crystal & space group & functional & calculated band gap [eV] \\
\hline
MnLa$_3$S$_6$ & Cmc2$_1$, #36 & HSE06 & 0.62 \\